Calculated properties

crystal  system  functional  remark  result
gaseous HfCp2(OMe)  name: bis(cyclopentadienyl)(methoxo)hafnium  G0W0@ωB97X-D3(BJ)//ωB97X-D3(BJ)  not checked against measurements  binding energy of occupied level 19, counted from the highest, with levels of like energy grouped 29.3 eV; binding energy of occupied level 20, counted from the highest, with levels of like energy grouped 38.6 eV; binding energy of occupied level 21, counted from the highest, with levels of like energy grouped 39.2 eV
gaseous Hf(MeCp)(NMe2)  name: (dimethylamido)(methylcyclopentadienyl)hafnium  G0W0@ωB97X-D3(BJ)//ωB97X-D3(BJ)  not checked against measurements; a ground state's spin is unsure; spin-contaminated  binding energy of occupied level 19, counted from the highest, with levels of like energy grouped 21.4 eV; binding energy of occupied level 20, counted from the highest, with levels of like energy grouped 22.4 eV; binding energy of occupied level 21, counted from the highest, with levels of like energy grouped 22.4 eV; binding energy of occupied level 22, counted from the highest, with levels of like energy grouped 23.9 eV; binding energy of occupied level 23, counted from the highest, with levels of like energy grouped 26.7 eV; binding energy of occupied level 24, counted from the highest, with levels of like energy grouped 27.0 eV
gaseous Si(nPr)(OMe)2  name: dimethoxo(propyl)silicon  G0W0@ωB97X-D3(BJ)//ωB97X-D3(BJ)  not checked against measurements  binding energy of occupied level 19, counted from the highest, with levels of like energy grouped 19.6 eV; binding energy of occupied level 20, counted from the highest, with levels of like energy grouped 22.2 eV; binding energy of occupied level 21, counted from the highest, with levels of like energy grouped 22.7 eV; binding energy of occupied level 22, counted from the highest, with levels of like energy grouped 24.8 eV; binding energy of occupied level 23, counted from the highest, with levels of like energy grouped 30.9 eV; binding energy of occupied level 24, counted from the highest, with levels of like energy grouped 31.4 eV
gaseous IrBr3  name: iridium tribromide  G0W0@ωB97X-D3(BJ)//ωB97X-D3(BJ)  not checked against measurements  binding energy of occupied level 19, counted from the highest, with levels of like energy grouped 14.3 eV; binding energy of occupied level 20, counted from the highest, with levels of like energy grouped 14.8 eV; binding energy of occupied level 21, counted from the highest, with levels of like energy grouped 24.4 eV; binding energy of occupied level 22, counted from the highest, with levels of like energy grouped 24.9 eV
gaseous Cu(OMe)2  name: dimethoxocopper  G0W0@ωB97X-D3(BJ)//ωB97X-D3(BJ)  not checked against measurements  binding energy of occupied level 19, counted from the highest, with levels of like energy grouped 15.3 eV; binding energy of occupied level 20, counted from the highest, with levels of like energy grouped 15.5 eV; binding energy of occupied level 21, counted from the highest, with levels of like energy grouped 15.6 eV; binding energy of occupied level 22, counted from the highest, with levels of like energy grouped 16.3 eV; binding energy of occupied level 23, counted from the highest, with levels of like energy grouped 21.9 eV; binding energy of occupied level 24, counted from the highest, with levels of like energy grouped 30.0 eV
gaseous HfBr(NMe2)2  name: bromobis(dimethylamido)hafnium  G0W0@ωB97X-D3(BJ)//ωB97X-D3(BJ)  not checked against measurements  binding energy of occupied level 19, counted from the highest, with levels of like energy grouped 27.3 eV; binding energy of occupied level 20, counted from the highest, with levels of like energy grouped 39.2 eV
gaseous RuI2(CO)  name: carbonyldiiodoruthenium  G0W0@ωB97X-D3(BJ)//ωB97X-D3(BJ)  not checked against measurements  binding energy of occupied level 19, counted from the highest, with levels of like energy grouped 35.5 eV
gaseous SiF3(dmae)  name: (2-dimethylaminoethoxy)trifluorosilane  G0W0@ωB97X-D3(BJ)//ωB97X-D3(BJ)  -  binding energy of occupied level 19, counted from the highest, with levels of like energy grouped 19.0 eV
gaseous Co(OMe)2  name: dimethoxocobalt  G0W0@ωB97X-D3(BJ)//ωB97X-D3(BJ)  not checked against measurements  binding energy of occupied level 19, counted from the highest, with levels of like energy grouped 21.9 eV; binding energy of occupied level 20, counted from the highest, with levels of like energy grouped 30.0 eV; binding energy of occupied level 21, counted from the highest, with levels of like energy grouped 30.4 eV
gaseous Hf(OMe)4(PMe3)  name: tetramethoxo(trimethylphosphine)hafnium  G0W0@ωB97X-D3(BJ)//ωB97X-D3(BJ)  not checked against measurements  binding energy of occupied level 19, counted from the highest, with levels of like energy grouped 22.6 eV; binding energy of occupied level 20, counted from the highest, with levels of like energy grouped 24.4 eV; binding energy of occupied level 21, counted from the highest, with levels of like energy grouped 29.3 eV
gaseous Zn(NEt2)  name: (diethylamido)zinc  G0W0@ωB97X-D3(BJ)//ωB97X-D3(BJ)  not checked against measurements  binding energy of occupied level 19, counted from the highest, with levels of like energy grouped 22.8 eV; binding energy of occupied level 20, counted from the highest, with levels of like energy grouped 24.3 eV; binding energy of occupied level 21, counted from the highest, with levels of like energy grouped 27.0 eV
gaseous CoF2Cl  name: chlorodifluorocobalt  G0W0@ωB97X-D3(BJ)//ωB97X-D3(BJ)  not checked against measurements  binding energy of occupied level 19, counted from the highest, with levels of like energy grouped 18.8 eV; binding energy of occupied level 20, counted from the highest, with levels of like energy grouped 25.8 eV; binding energy of occupied level 21, counted from the highest, with levels of like energy grouped 35.9 eV; binding energy of occupied level 22, counted from the highest, with levels of like energy grouped 36.8 eV
gaseous Mn(MeCp)(CO)  name: carbonyl(methylcyclopentadienyl)manganese  G0W0@ωB97X-D3(BJ)//ωB97X-D3(BJ)  not checked against measurements  binding energy of occupied level 19, counted from the highest, with levels of like energy grouped 14.8 eV; binding energy of occupied level 20, counted from the highest, with levels of like energy grouped 15.0 eV; binding energy of occupied level 21, counted from the highest, with levels of like energy grouped 15.0 eV; binding energy of occupied level 22, counted from the highest, with levels of like energy grouped 16.8 eV; binding energy of occupied level 23, counted from the highest, with levels of like energy grouped 17.7 eV; binding energy of occupied level 24, counted from the highest, with levels of like energy grouped 18.1 eV
gaseous MoO2(NH2)(iPr-amd)  name: amido(N,N'-diisopropylacetamidinato)dioxomolybdenum  G0W0@ωB97X-D3(BJ)//ωB97X-D3(BJ)  not checked against measurements  binding energy of occupied level 19, counted from the highest, with levels of like energy grouped 14.4 eV; binding energy of occupied level 20, counted from the highest, with levels of like energy grouped 15.1 eV; binding energy of occupied level 21, counted from the highest, with levels of like energy grouped 15.6 eV; binding energy of occupied level 22, counted from the highest, with levels of like energy grouped 16.5 eV; binding energy of occupied level 23, counted from the highest, with levels of like energy grouped 16.6 eV; binding energy of occupied level 24, counted from the highest, with levels of like energy grouped 17.1 eV